Compound, Case, Theory, Remark, Result
silver cluster (n = 6) on a bare alpha-phase Al₂O₃(0001) substrate, "most favorable adsorption geometry found, cluster unreacted with the surface", GGA-PBEsol, the same calculation in r2SCAN+rVV10 missed its lab check; the flat form isn't level, binding energy per atom against isolated adatoms (positive if bound) 1.47 eV; energy to detach one atom as an isolated adatom 2.30 eV; energy per atom relative to the bulk metal 0.94 eV; binding energy per atom against free atoms (positive if bound) 2.15 eV; energy to split into adsorbed clusters of 4 and 2 atoms 1.41 eV; energy to split into adsorbed clusters of 3 and 3 atoms 2.60 eV
a 6-atom Ir cluster on bare β-Mo2N(001), "lowest form found, unreacted with the surface", GGA-PBEsol, the same calculation in r2SCAN+rVV10 missed its lab check; rests on an intact structure that is metastable against reacting with the surface; the flat form isn't level, binding energy per atom against isolated adatoms (positive if bound) 0.26 eV; energy to detach one atom as an isolated adatom 0.50 eV; energy per atom relative to the bulk metal 0.90 eV; binding energy per atom against free atoms (positive if bound) 7.47 eV; energy to split into adsorbed clusters of 4 and 2 atoms 1.62 eV; energy to split into adsorbed clusters of 3 and 3 atoms 1.48 eV
6-atom aluminum cluster adsorbed on the hydrogen-passivated 4H-SiC(0001) surface (one H per outermost Si), "most favorable adsorption geometry found, cluster unreacted with the surface", GGA-PBEsol, "the same calculation in r2SCAN+rVV10 missed its lab check; a larger cell may hold a lower, longer shape", binding energy per atom against isolated adatoms (positive if bound) 1.74 eV; energy per atom relative to the bulk metal 1.51 eV; binding energy per atom against free atoms (positive if bound) 2.30 eV; energy to split into adsorbed clusters of 4 and 2 atoms 3.81 eV; energy to split into adsorbed clusters of 3 and 3 atoms 4.41 eV
6-atom Ir cluster on the bare RuAl(110) surface, "most favorable adsorption geometry found, cluster unreacted with the surface", r2SCAN+rVV10, "this method missed its lab check; a larger cell may hold a lower, longer shape; the program warned about an electronic state; the slab's magnetism may be an artefact", binding energy per atom against isolated adatoms (positive if bound) 0.75 eV; energy to detach one atom as an isolated adatom 1.22 eV; energy per atom relative to the bulk metal 0.77 eV; binding energy per atom against free atoms (positive if bound) 6.81 eV; energy to split into adsorbed clusters of 4 and 2 atoms 1.44 eV; energy to split into adsorbed clusters of 3 and 3 atoms 1.63 eV
Mo 3-atom cluster on α-cristobalite SiO₂(101) with 4.9 F per square nanometre, "most favorable adsorption geometry found, cluster unreacted with the surface", r2SCAN+rVV10, this method missed its lab check; rests on an intact structure that is metastable against reacting with the surface; the flat form isn't level, binding energy per atom against isolated adatoms (positive if bound) 1.66 eV; energy to detach one atom as an isolated adatom 2.44 eV; energy per atom relative to the bulk metal 4.11 eV; binding energy per atom against free atoms (positive if bound) 1.87 eV
cluster of 3 W atoms on Cu(111), "most favorable adsorption geometry found, cluster unreacted with the surface", RPBE, the same calculation in r2SCAN+rVV10 missed its lab check, binding energy per atom against isolated adatoms (positive if bound) 2.31 eV; energy to detach one atom as an isolated adatom 3.74 eV; energy per atom relative to the bulk metal 2.73 eV; binding energy per atom against free atoms (positive if bound) 4.93 eV
2-atom Rh cluster on the bare MgO(100) surface, "most favorable adsorption geometry found, cluster unreacted with the surface", GGA-PBEsol, the same calculation in r2SCAN+rVV10 missed its lab check, binding energy per atom against isolated adatoms (positive if bound) 1.02 eV; energy to detach one atom as an isolated adatom 2.03 eV; energy per atom relative to the bulk metal 3.69 eV; binding energy per atom against free atoms (positive if bound) 2.99 eV
cluster of 3 Mo atoms on Si(110) terminated by a single H on each top Si atom, "lowest-energy motif found, surface reactions not excluded", r2SCAN+rVV10, "this method missed its lab check; it reacts with the surface, and a lower structure may well be missing", binding energy per atom against isolated adatoms (positive if bound) 0.77 eV; energy per atom relative to the bulk metal 2.27 eV; binding energy per atom against free atoms (positive if bound) 3.72 eV
4-atom Ir nanocluster on a single-layer 1T-PtSe₂ nanosheet, "most favorable adsorption geometry found, cluster unreacted with the surface", r2SCAN+rVV10, this method missed its lab check; a much lower form may have been missed; rests on an intact structure that is metastable against reacting with the surface, binding energy per atom against isolated adatoms (positive if bound) 1.68 eV; energy to detach one atom as an isolated adatom 2.81 eV; energy per atom relative to the bulk metal 3.01 eV; binding energy per atom against free atoms (positive if bound) 4.56 eV; energy to split into adsorbed clusters of 2 and 2 atoms 3.71 eV
a 2-atom Ta cluster on monolayer WS2, "lowest form found, unreacted with the surface", r2SCAN+rVV10, this method missed its lab check; a much lower form may have been missed; rests on an intact structure that is metastable against reacting with the surface, binding energy per atom against isolated adatoms (positive if bound) 1.17 eV; energy to detach one atom as an isolated adatom 2.35 eV; energy per atom relative to the bulk metal 4.78 eV; binding energy per atom against free atoms (positive if bound) 3.52 eV
a 2-atom Mo cluster on bare bixbyite In2O3(111), "lowest form found, including any reaction with the surface", GGA-PBEsol, "the same calculation in r2SCAN+rVV10 missed its lab check; it reacts with the surface, and a lower structure may well be missing", binding energy per atom against isolated adatoms (positive if bound) -0.31 eV; energy per atom relative to the bulk metal 0.95 eV; binding energy per atom against free atoms (positive if bound) 6.17 eV
"a 4-atom Ru cluster on bare TiN(111), ending in Ti", "lowest form found, unreacted with the surface", r2SCAN+rVV10, "this method missed its lab check; a larger cell may hold a lower, longer shape; the program warned about an electronic state; the slab's magnetism may be an artefact", binding energy per atom against isolated adatoms (positive if bound) 0.06 eV; energy to detach one atom as an isolated adatom 0.08 eV
a 5-atom Sb cluster on monolayer MoS2, "lowest form found, unreacted with the surface", GGA-PBEsol, the same calculation in r2SCAN+rVV10 missed its lab check, binding energy per atom against isolated adatoms (positive if bound) 2.06 eV; energy to detach one atom as an isolated adatom 1.44 eV; binding energy per atom against free atoms (positive if bound) 2.54 eV; energy to split into adsorbed clusters of 3 and 2 atoms 2.43 eV
a 6-atom Bi cluster on monolayer h-BN, "lowest form found, unreacted with the surface", r2SCAN+rVV10, this method missed its lab check, binding energy per atom against isolated adatoms (positive if bound) 1.87 eV; binding energy per atom against free atoms (positive if bound) 2.05 eV; energy to split into adsorbed clusters of 4 and 2 atoms 1.35 eV; energy to split into adsorbed clusters of 3 and 3 atoms 2.50 eV
4-atom In cluster on the bare AlN(10-10) surface, "most favorable adsorption geometry found, cluster unreacted with the surface", HSE06+D3(BJ)//r2SCAN+rVV10, the same calculation in r2SCAN+rVV10 missed its lab check; the program warned about an electronic state, binding energy per atom against isolated adatoms (positive if bound) 0.38 eV
Ta3 cluster adsorbed on the bare (100) surface of distorted cubic TaN, "most favorable adsorption geometry found, cluster unreacted with the surface", RPBE, "the same calculation in r2SCAN+rVV10 missed its lab check; rests on an intact structure that is metastable against reacting with the surface; a soft, vacancy-free slab, unlike the real crystal", binding energy per atom against isolated adatoms (positive if bound) 1.20 eV; energy to detach one atom as an isolated adatom 1.78 eV; energy per atom relative to the bulk metal 1.95 eV; binding energy per atom against free atoms (positive if bound) 5.52 eV
rhodium cluster (n = 6) on a bare monoclinic-phase HfO₂(-111) substrate, "most favorable adsorption geometry found, cluster unreacted with the surface", r2SCAN+rVV10, this method missed its lab check; rests on an intact structure that is metastable against reacting with the surface, binding energy per atom against isolated adatoms (positive if bound) 1.22 eV; energy to detach one atom as an isolated adatom 1.31 eV
supported Cu_6 cluster on a single layer of WSe₂, "most favorable adsorption geometry found, cluster unreacted with the surface", r2SCAN+rVV10, this method missed its lab check, binding energy per atom against isolated adatoms (positive if bound) 1.23 eV; energy to detach one atom as an isolated adatom 2.07 eV; energy per atom relative to the bulk metal 1.59 eV; binding energy per atom against free atoms (positive if bound) 2.55 eV; energy to split into adsorbed clusters of 4 and 2 atoms 2.63 eV; energy to split into adsorbed clusters of 3 and 3 atoms 3.02 eV
a 3-atom Ti cluster on graphene, "lowest form found, unreacted with the surface", rev-vdW-DF2, the same calculation in r2SCAN+rVV10 missed its lab check, binding energy per atom against isolated adatoms (positive if bound) 1.37 eV; energy to detach one atom as an isolated adatom 2.20 eV; energy per atom relative to the bulk metal 2.24 eV; binding energy per atom against free atoms (positive if bound) 3.14 eV
cluster of 6 Mn atoms on W(110), "most favorable adsorption geometry found, cluster unreacted with the surface", r2SCAN+rVV10, this method missed its lab check, binding energy per atom against isolated adatoms (positive if bound) 0.27 eV; energy to detach one atom as an isolated adatom 0.51 eV; binding energy per atom against free atoms (positive if bound) 3.79 eV; energy to split into adsorbed clusters of 4 and 2 atoms 0.72 eV; energy to split into adsorbed clusters of 3 and 3 atoms 0.75 eV
a 3-atom Al cluster on Ir(111), "lowest form found, unreacted with the surface", r2SCAN+rVV10, this method missed its lab check, binding energy per atom against isolated adatoms (positive if bound) 0.17 eV; energy to detach one atom as an isolated adatom 0.45 eV; energy per atom relative to the bulk metal -1.19 eV; binding energy per atom against free atoms (positive if bound) 4.93 eV
2-atom Au cluster on the bare ZrN(100) surface, "most favorable adsorption geometry found, cluster unreacted with the surface", r2SCAN+rVV10, this method missed its lab check, binding energy per atom against isolated adatoms (positive if bound) 0.05 eV; energy to detach one atom as an isolated adatom 0.09 eV; energy per atom relative to the bulk metal 0.26 eV; binding energy per atom against free atoms (positive if bound) 3.56 eV
a 6-atom Cu cluster on monolayer 1T-HfS2, "lowest form found, unreacted with the surface", r2SCAN+rVV10, this method missed its lab check, binding energy per atom against isolated adatoms (positive if bound) -0.14 eV; energy to detach one atom as an isolated adatom 0.19 eV; energy per atom relative to the bulk metal 1.36 eV; binding energy per atom against free atoms (positive if bound) 2.78 eV; energy to split into adsorbed clusters of 4 and 2 atoms 0.65 eV; energy to split into adsorbed clusters of 3 and 3 atoms 1.06 eV
cluster of 5 Mn atoms on Ru(0001), "most favorable adsorption geometry found, cluster unreacted with the surface", GGA-PBEsol, the same calculation in r2SCAN+rVV10 missed its lab check, binding energy per atom against isolated adatoms (positive if bound) 0.21 eV; energy to detach one atom as an isolated adatom 0.38 eV; binding energy per atom against free atoms (positive if bound) 4.20 eV; energy to split into adsorbed clusters of 3 and 2 atoms 0.52 eV
supported Cu_5 cluster on a single layer of MoTe₂, "most favorable adsorption geometry found, cluster unreacted with the surface", rev-vdW-DF2, the same calculation in r2SCAN+rVV10 missed its lab check, binding energy per atom against isolated adatoms (positive if bound) 0.82 eV; energy to detach one atom as an isolated adatom 1.23 eV; energy per atom relative to the bulk metal 1.43 eV; binding energy per atom against free atoms (positive if bound) 2.17 eV; energy to split into adsorbed clusters of 3 and 2 atoms 1.53 eV
a 3-atom Mo cluster on bare TiC(100), "lowest form found, unreacted with the surface", r2SCAN+rVV10, this method missed its lab check; rests on an intact structure that is metastable against reacting with the surface, binding energy per atom against isolated adatoms (positive if bound) 0.68 eV; energy to detach one atom as an isolated adatom 1.30 eV; energy per atom relative to the bulk metal 2.00 eV; binding energy per atom against free atoms (positive if bound) 3.99 eV
homoepitaxial Ti cluster of 6 atoms on Ti(0001), "most favorable adsorption geometry found, cluster unreacted with the surface", r2SCAN+rVV10, this method missed its lab check; the slab's magnetism may be an artefact; a cluster changed between flat and heaped in this method, binding energy per atom against isolated adatoms (positive if bound) 0.18 eV; energy to detach one atom as an isolated adatom 0.45 eV; energy per atom relative to the bulk metal 0.49 eV; binding energy per atom against free atoms (positive if bound) 4.38 eV; energy to split into adsorbed clusters of 4 and 2 atoms 0.65 eV; energy to split into adsorbed clusters of 3 and 3 atoms 0.58 eV
a 4-atom Cu cluster on bare α-MoO3(010), "lowest form found, unreacted with the surface", r2SCAN+rVV10, this method missed its lab check; may include a change of the surface itself; the program warned about an electronic state, binding energy per atom against isolated adatoms (positive if bound) 0.12 eV; energy to detach one atom as an isolated adatom 0.37 eV